First-principles data

We ran rev-vdW-DF2 on SnSiBi2Te6 [P31m] and found that its enthalpy of mixing ΔH_mix from the P-31m end members SnBiTe3 and SiBiTe3 is 6.751 meV atom⁻¹.